hexagonal close-packed titanium(0001) surface, film thickness 13.7 Å / GGA-PBEsol / mean distance to the nearest neighbour 2.753 Å / distance between the film's outermost nuclei 11.27 Å / shortest distance between two atoms 2.719 Å
GeSSe (P3m1), 2D sheet, number of layers: 1 / PBE+D3(BJ) / mean distance to the nearest neighbour 2.479 Å / height between the outermost atoms 2.910 Å / lattice constant a 3.506 Å
Zn5MgO6(10-10) surface (P31m), film thickness 9.7 Å / GGA-PBEsol / mean distance to the nearest neighbour 1.923 Å / distance between the film's outermost nuclei 8.160 Å / shortest distance between two atoms 1.857 Å
CuAuInSb(11-20) surface (P3m1), film thickness 8.6 Å / GGA-PBE / mean distance to the nearest neighbour 2.675 Å / distance between the film's outermost nuclei 6.625 Å / shortest distance between two atoms 2.634 Å
rock-salt hafnium monocarbide(110) surface (Fm-3m), film thickness 14.5 Å / LDA / mean distance to the nearest neighbour 2.238 Å / distance between the film's outermost nuclei 12.84 Å / shortest distance between two atoms 2.153 Å
B2 ScAg(110) surface, film thickness 12.0 Å / GGA-PBEsol / mean distance to the nearest neighbour 2.861 Å / distance between the film's outermost nuclei 9.565 Å / shortest distance between two atoms 2.801 Å
CdMg2O3(10-10) surface (P-3m1), film thickness 10.6 Å / LDA / mean distance to the nearest neighbour 2.012 Å / distance between the film's outermost nuclei 9.498 Å / shortest distance between two atoms 1.877 Å
InGaPAs (R3m), (11-20) surface, 6.2 Å film / GGA-PBE / mean distance to the nearest neighbour 2.486 Å / distance between the film's outermost nuclei 4.935 Å / shortest distance between two atoms 2.371 Å
PbAl2CaSi(11-20) surface (P3m1), film thickness 4.3 Å / GGA-PBE / mean distance to the nearest neighbour 2.661 Å / distance between the film's outermost nuclei 3.505 Å / shortest distance between two atoms 2.484 Å
MoWTa(11-20) surface (P3m1), film thickness 9.1 Å / GGA-PBE / mean distance to the nearest neighbour 2.687 Å / distance between the film's outermost nuclei 6.819 Å / shortest distance between two atoms 2.657 Å
AsSbSe2Te (R3m), sheet, 3 layers / PBE+D3(BJ) / mean distance to the nearest neighbour 2.778 Å / height between the outermost atoms 25.65 Å / mean spacing of the layers 9.363 Å
Ta2C (tantalum hemicarbide), (10-10)-oriented film, thickness ≈ 8 Å, W substituted for the outermost Ta / GGA-PBE / mean distance to the nearest neighbour 2.133 Å / height between the outermost atoms 6.451 Å / distance from a replaced site to the nearest atom of the rest of the film 2.053 Å
Co (cobalt), (111)-oriented film, thickness ≈ 8 Å, Ni substituted for the outermost Co / GGA-PBE / mean distance to the nearest neighbour 2.465 Å / height between the outermost atoms 6.003 Å / distance from a replaced site to the nearest atom of the rest of the film 2.466 Å
ordered In0.5Ga0.5N(010) surface (Pmc21), film thickness 11.8 Å / GGA-PBE / mean distance to the nearest neighbour 2.003 Å / distance between the film's outermost nuclei 9.690 Å / shortest distance between two atoms 1.956 Å
Ga5AlN6(10-10) surface (P31m), film thickness 9.6 Å / GGA-PBE / mean distance to the nearest neighbour 1.901 Å / distance between the film's outermost nuclei 8.084 Å / shortest distance between two atoms 1.848 Å
NiZrSi2(100) surface (Pmn21), film thickness 3.9 Å / GGA-PBE / mean distance to the nearest neighbour 2.429 Å / distance between the film's outermost nuclei 2.315 Å / shortest distance between two atoms 2.304 Å
Sc2S2Se(100) surface (I-4m2), film thickness 7.5 Å / LDA / mean distance to the nearest neighbour 2.450 Å / distance between the film's outermost nuclei 6.195 Å / shortest distance between two atoms 2.305 Å
hcp Sc (P63/mmc), (0001) surface, 5.1 Å film / GGA-PBEsol / mean distance to the nearest neighbour 3.011 Å / distance between the film's outermost nuclei 2.342 Å / shortest distance between two atoms 3.011 Å
GaAl2P3 (Imm2), (100) surface, 5.8 Å film / GGA-PBEsol / mean distance to the nearest neighbour 2.339 Å / distance between the film's outermost nuclei 4.270 Å / shortest distance between two atoms 2.316 Å
VZrC2(11-20) surface (R-3m), film thickness 4.7 Å / r²SCAN / mean distance to the nearest neighbour 2.078 Å / distance between the film's outermost nuclei 3.134 Å / shortest distance between two atoms 2.009 Å
Cu2SrS2(100) surface (I4/mmm), film thickness 11.2 Å / GGA-PBEsol / mean distance to the nearest neighbour 2.387 Å / distance between the film's outermost nuclei 9.868 Å / shortest distance between two atoms 2.216 Å
AlIn2As3(100) surface (I-4m2), film thickness 8.4 Å / GGA-PBEsol / mean distance to the nearest neighbour 2.538 Å / distance between the film's outermost nuclei 6.916 Å / shortest distance between two atoms 2.435 Å
Ga2In2P3As(11-20) surface (R3m), film thickness 6.1 Å / GGA-PBE / mean distance to the nearest neighbour 2.438 Å / distance between the film's outermost nuclei 4.912 Å / shortest distance between two atoms 2.347 Å
Mg3Li2Au (P-3m1), (10-10) surface, 12.0 Å film / GGA-PBEsol / mean distance to the nearest neighbour 2.766 Å / distance between the film's outermost nuclei 11.11 Å / shortest distance between two atoms 2.680 Å